DFT results

PtBaSe3 (30-31) (P6_3/mmc) by r²SCAN+rVV10 -> surface energy 0.5 J/m²
NbTiO3N (Imm2) by DFT (r2SCAN) -> density 4.58 g/cm³, cohesive energy 6.66 eV/atom
MoV2 (110) (I4/mmm) by DFT (r2SCAN) -> work function 4.8 eV
strontium dialuminate (C2/c) by DFT (r2SCAN) (remark: without LO-TO splitting) -> highest zone-center phonon 962 cm⁻¹
V3Ni2SiO (Fd-3m) by DFT (r2SCAN) -> volume 11 Å³ per atom
copper sesquioxide (111) (Fdd2) by r²SCAN+U (remark: may be polar) -> surface energy 0.8 J/m²
HgAs2 (P4_32_12) by DFT (r2SCAN) -> bulk modulus 23 GPa
hexaindium heptasulfide (P2_1/m) by DFT (r2SCAN) -> magnetic moment 0.0 μB per atom
GaVB2O6 (R-3), temperature: 300 by DFT (r2SCAN) -> share of the heat-carrying phonons' scattering that is by four-phonon collisions at 300 K by the Boltzmann equation in r2SCAN 2.8 %, free path beyond which half of the heat is carried at 300 K by the Boltzmann equation in r2SCAN 47.6 nm
hexagonal dimanganese phosphide by DFT (r2SCAN) (remark: the magnetic order is undecided) -> magnetic moment 1.4 μB per atom
GdB3O6 (R3c) by DFT (r2SCAN) -> magnetic moment 0.0 μB per atom
Cu5Ge5Si2 (P-3m1), NM calculation by DFT (r2SCAN) -> volume 17 Å³ per atom